formula & space group & case & method & remark & result & measured \\
\hline
Co2CuAl & Fm-3m & - & r²SCAN+SOC & - & average DOS within approximately ±0.2 eV of the Fermi level 1.042 states/eV per atom; maximum site-projected spin moment 1.151 μB; largest magnitude of the atomic orbital moment μ$_{L}$ 0.077 μB & - \\
TiSi & P4/mmm & - & AM05 & - & average band velocity magnitude at E$_{F}$ 4.869 10⁵ m/s & - \\
Zn5STe4 & R3m & +3.38% shear strain between [11-20] and [0001] & PBEsol & - & lowest zone-center optical phonon frequency (negative if imaginary) 29.64 cm⁻¹ & - \\
VCl$_{2}$ & C2/m & - & MVS & - & net magnetization 0.00 μB per atom & - \\
Mg$_{3}$RhAg$_{2}$ & P4/mmm & - & PBEsol & - & C$_{33}$ 95.82 GPa; C$_{44}$ 58.24 GPa; direction-averaged Drude plasma frequency 6.143 eV; ω$_{p}$ (basal plane) 6.050 eV; ω$_{p}$ ∥ c 6.325 eV; product of resistivity and electron mean free path, averaged over directions 12.48 10⁻¹⁶ Ω m² & - \\
PbZn3O4 & P-4m2 & - & BLYP & - & average electron effective mass 0.21 m0 & - \\
WMnNiAl & F$\bar{4}$3m & - & PBEsol & - & incompressibility 242 GPa & - \\
Pd$_{2}$AgZn & Fm$\bar{3}$m & pressure: 12 GPa & HSE06 & - & theoretical energy band gap 0.00 eV & - \\
BaSrBi$_{2}$O$_{2}$Te$_{3}$ & Cm & - & MACE-MPA-0 (machine-learned potential) & - & enthalpy of formation -1.46 eV/atom & - \\
Sn$_{5}$Si$_{2}$C & Cmm2 & - & MACE-MPA-0 (machine-learned potential) & doubtful: it relaxed to a cell whose proportions differ from the given one's by over 8% & arithmetic mean of the Voigt and Reuss shear moduli 8.28 GPa; Young's modulus E in the Hill approximation 23.64 GPa; Poisson's ratio (Voigt–Reuss–Hill average) 0.429; longitudinal sound velocity v$_{l}$ (polycrystalline) 3.511 km s⁻¹; transverse sound velocity v$_{t}$ of the polycrystalline aggregate 1.241 km s⁻¹; elastic-constant Debye temperature T$_{D}$ 142.5 K & - \\
LaYGa$_{2}$Si$_{2}$ & P$\bar{3}$m1 & constrained to the LaYGa$_{2}$Al$_{2}$ lattice & HSEsol & - & average DOS within approximately ±0.2 eV of the Fermi level 0.211 states/eV per atom & - \\
ordered In$_{0.4}$Al$_{0.6}$P & I$\bar{4}$m2 & - & LDA & - & average volume per atom 21.8 Å³/atom & - \\
SrTiO$_{3}$ & R$\bar{3}$ & - & HSE06+BSE & - & binding energy E$_{b}$ of the lowest-energy direct exciton 1.046 eV; E$_{opt}$ (first bright exciton) 4.426 eV; refractive index n at 589 nm with electron-hole interaction 2.182 & SrTiO3 (Pm-3m): refractive index 2.409 (single crystal, at 589 nm) \\
clausthalite (PbSe) & - & - & r2SCAN & without LO-TO splitting & highest phonon wavenumber at q = 0 (without LO–TO splitting) 30 cm⁻¹ & zone-centre TO phonon 5.4 meV (far-infrared reflection) \\
half-Heusler YNiSb & - & -2.4% biaxial strain parallel to (001) & PBEsol & - & density 7.527 g/cm^3; ⟨d$_{NN}$⟩ 2.683 Å; shortest Y nearest-neighbour distance 2.683 Å; longest Y bond length in the first coordination shell 2.683 Å; (001) out-of-plane strain 1.201 % & - \\
MnIrTe & F-43m & - & LDA & - & average volume per atom 18.5 Å³/atom & - \\
Sb$_{2}$Se$_{2}$Te & R3m & -3% uniaxial deformation along [0001], cell otherwise fixed & r²SCAN+D3(BJ) & without LO-TO splitting & highest phonon wavenumber at q = 0 (without LO–TO splitting) 196 cm⁻¹ & - \\
FeAsS & P2$_{1}$/c & pressure: 1.5 GPa & PBEsol & - & arithmetic mean of the Voigt and Reuss shear moduli 133.0 GPa; Young's modulus E in the Hill approximation 317.2 GPa; Poisson's ratio (Voigt–Reuss–Hill average) 0.193; longitudinal sound velocity v$_{l}$ (polycrystalline) 7.303 km s⁻¹; transverse sound velocity v$_{t}$ of the polycrystalline aggregate 4.506 km s⁻¹ & - \\
GaAl$_{2}$As$_{2}$Sb & Imm2 & +1.2% biaxial strain parallel to (010) & PBEsol+D3(BJ) & - & average volume per atom 24.9 Å³/atom & - \\
InGa2AlSb4 & I-4 & - & PBEsol & - & lowest zone-center optical phonon frequency (negative if imaginary) 47.94 cm⁻¹; lattice thermal conductivity at room temperature, averaged over x, y and z 14.34 W/mK; κ$_{L}$ perpendicular to c at room temperature 14.78 W/mK; c-axis lattice thermal conductivity at room temperature 13.45 W/mK; lattice thermal conductivity (κ$_{xx}$ + κ$_{yy}$ + κ$_{zz}$)/3 at room temperature with one isotope per element 14.45 W/mK & - \\
Al$_{5}$N$_{2}$P$_{2}$As & R3m & - & r2SCAN & - & lowest zone-center optical phonon frequency (negative if imaginary) 61.71 cm⁻¹ & - \\
B$_{7}$AlN$_{4}$P$_{4}$ & P3m1 & - & HSE06 & doubtful & theoretical smallest direct gap 1.690 eV & - \\
Hg4Te3S & P-43m & - & SOGGA11 & doubtful: so small a gap may close between the k-points & theoretical energy band gap 0.03 eV & - \\
LaYNb$_{4}$Ru$_{6}$ & I4/mmm & - & PBEsol & - & enthalpy of formation -0.22 eV/atom & - \\
Sr$_{2}$GaGe & Amm2 & constrained to the Ca$_{2}$GaGe lattice & r2SCAN & - & ⟨d$_{NN}$⟩ 2.847 Å; average of the 7 shortest interatomic distances from the Sr site 3.175 Å & - \\
Na$_{2}$SnO$_{3}$ & C2/c & - & HSE06+BSE & - & binding energy E$_{b}$ of the lowest-energy direct exciton 0.870 eV; E$_{opt}$ (first bright exciton) 2.809 eV; refractive index n at 589 nm with electron-hole interaction 1.895 & - \\
NbWSSe$_{3}$ & P3m1 & - & rVV10 & without LO-TO splitting & highest phonon wavenumber at q = 0 (without LO–TO splitting) 362 cm⁻¹ & - \\
BaCaPBr & R3m & - & GLLB-SC & - & average electron effective mass 0.54 m0 & - \\
SrYAl$_{4}$ & F$\bar{4}$3m & -1% biaxial strain parallel to (110) & HSE06 & - & average volume per atom 21.4 Å³/atom & - \\
PbZn$_{3}$S$_{2}$Se$_{2}$ & Cmm2 & - & PBEsol+D3 & - & average electron effective mass 0.28 m0 & - \\
orthorhombic BiLi$_{2}$Rb & Pmmn & - & r2SCAN & - & average electron effective mass 0.16 m0 & - \\
CdZn$_{2}$WAs$_{4}$ & I$\bar{4}$2m & - & r2SCAN & - & average volume per atom 24.0 Å³/atom & - \\